First-principles data

MgPb₃Se₃Te [R3m], on the lattice of CdPb3Se3Te by r2SCAN meta-GGA -> lowest optical phonon at the zone centre (negative if imaginary) 35.00 cm⁻¹
TiIrPtCo [Pmmm] by HSE06 hybrid DFT -> lowest optical phonon at the zone centre (negative if imaginary) 122.8 cm⁻¹